Formula  Symmetry  Case  Method  Remark  Result
tetragonal ScAl₄P₅  I4̄  constrained to the ScAl₄As₅ lattice  PBEsol  without LO-TO splitting  highest phonon wavenumber at q = 0 (without LO–TO splitting) 360 1/cm
monoclinic ordered TaSi₀.₅Ge₁.₅  C2  -  LDA  -  electronic density of states near the Fermi level (within about 0.2 eV) 0.310 states/eV per atom
tetragonal HfV₅Sn₂  P4̄m2  -  PET-OMat-S (machine-learned potential)  -  single-crystal elastic constant C44 2.90 GPa; VRH Poisson's ratio 0.423
trigonal Pt₂AgB  P3̄m1  -  SevenNet-0 (machine-learned potential)  -  bulk modulus 100 GPa
monoclinic Au₂GeS₃  Cc  -  PBEsol  doubtful: the gap is so narrow that the bands may be inverted  average electron effective mass 0.16 m_e
YLuZr  P3m1  -  r2SCAN  -  ΔE_f 0.11 eV atom⁻¹
PdSbAs  Pmn21  +1.6% biaxial strain in the (001) plane  HISS  -  electronic density of states near the Fermi level (within about 0.2 eV) 0.251 states/eV per atom; strain-induced change in total energy 7.456 meV atom⁻¹; average in-plane stress (σ_xx + σ_yy)/2 (tensile > 0) 3.432 GPa
La3CoAl3Si2  P-62m  -  PBEsol  -  lowest zone-center optical phonon frequency (negative if imaginary) 100.5 1/cm; 300 K lattice-scattering resistivity in the basal plane 65.02 μΩ cm; phonon resistivity ρ_ph parallel to c at room temperature 44.50 μΩ cm; electron-phonon coupling parameter 0.309; 300 K electron mean free path 5.259 nm
tetragonal B₃N₂P  I4̄m2  under an applied pressure of 12 GPa  DSH  -  calculated band gap E_g 2.20 eV
cristobalite-type BAsO4  I-4  -1.2% biaxial strain in the (110) plane  r2SCAN  -  out-of-plane strain ε_⊥ for the (110) orientation 0.825 %
tetragonal Cd₂HgZnSe₄  P4̄m2  -  PBEsol  -  ΔE_f -0.49 eV atom⁻¹
SrMg3Si2  Pn-3m  -  Hartree-Fock  -  calculated band gap E_g 4.68 eV
TiRuAl2  P-6m2  -  PBEsol+DMFT  -  maximum long-time d-shell magnetic moment in the paramagnetic phase 0.147 μ_B; largest unscreened (instantaneous) d-shell local moment 1.670 μ_B; effective mass enhancement 1.166
orthorhombic MgZr₃N  Pmmm  -  WC  -  electronic density of states near the Fermi level (within about 0.2 eV) 0.582 states/eV per atom
PtAg3  Pm-3m  +1% uniaxial strain along [001]  vdW-DF2  without LO-TO splitting  highest phonon wavenumber at q = 0 (without LO–TO splitting) 141 1/cm
NaAlS2  R-3m  -  HSE06  -  calculated band gap E_g 3.55 eV